Simulation summary

According to HISS, an O vacancy with added F near the interface of amorphous HfO2 on amorphous Al2O3 (1.9 Å into the amorphous HfO2 from interface 1) (remark: one site in one model; a metastable level in HSE06; the same calculation in HSE06 missed its lab check) has a (0/-1) charge transition level above the VBM of amorphous HfO2 of 5.13 eV.

According to TASK, an O vacancy with added H near the interface of amorphous HfO2 on amorphous SiO2 (5.5 Å into the amorphous SiO2 from interface 1) (remark: one site in one model; a metastable level in HSE06; the same calculation in HSE06 missed its lab check) has a (+1/0) charge transition level above the VBM of amorphous HfO2 of 4.32 eV.

At the DFT-HSE06 level, As_In defect near the interface between HfO2 and In-terminated InAs(001) (6.7 Å into the InAs from interface 2, the lower cation-terminated (001) face of InAs against HfO2, at a site bonded to 4 As) (remark: one site in one model; one charge is only metastable; this method missed its lab check) shows a (+1/0) charge transition level above the VBM of amorphous HfO2 of 2.65 eV and a depth of the (+1/0) defect level below the conduction band edge of amorphous HfO2 of 2.90 eV.

At the DFT-HSE06 level, extra Ga atom at an interstitial site near the amorphous HfO2/amorphous InGaZn4O7 interface (0.1 Å into the amorphous HfO2 from interface 2, bonded to 5 O at charge +3, bonded to 5 O at charge +1) (remark: one site in one model; one charge is only metastable; this method missed its lab check) shows a (+3/+1) charge transition level above the VBM of amorphous HfO2 of 3.13 eV and a depth of the (+3/+1) defect level below the conduction band edge of amorphous HfO2 of 2.42 eV.